* AgAuAl2 (space group P-1), superlattice, 2/2 stacking: DFT-r2SCAN Ag–neighbour distance averaged over the 6 closest atoms 2.705 angstrom